Compound, System, Theory, Remark, Distance from adsorbate Cl to the bonded surface Ta atom [Å], Height relative to the topmost heavy atom of the surface before adsorption [Å]
adsorbate-free cubic-phase TaN(100) with structural distortion, "Cl atom (bonded to Ta of the surface) of reacted GaCl3 (split into Cl2Ga (on Ta) and Cl (on Ta)), coverage 0.65 per nm²", r2SCAN+rVV10, "the thin slab distorts; the surface is metastable, as it has a lower form; other products may be lower", 2.39, 1.9